Calculated properties

## ordered MgS0.5Se0.5 [#69]
PET-MAD-S 1.6 (machine-learned potential) results
E − E(Pmmn ordering): 0.089 meV per atom

## Sc2GeSe [#47]
SevenNet-l3i5 (machine-learned potential) results
E − E(Pmmn ordering): 3.103 meV per atom

## MoNbS4 [#51]
PET-OMAD-S (machine-learned potential) results
remark: doubtful: it includes the strain energy of another functional's geometry
E − E(Pmmn ordering): 0.100 meV per atom

## ordered Rb0.5K0.5C [#9]
HSEsol results
remark: doubtful: it includes the strain energy of another functional's geometry
E − E(Pmmn ordering): 21.30 meV per atom